DFT results

PBEsol predicts that La4AgS7 (space group C2/m) (+1.2% biaxial strain in the (010) plane) has a volume of 24 Å³ per atom. SevenNet-l3i5 (machine-learned potential) predicts that TaNiGa (space group P-62m) (remark: doubtful: it relaxed to a cell whose proportions differ from the given one's by over 8%) has a formation energy of -0.4 eV per atom.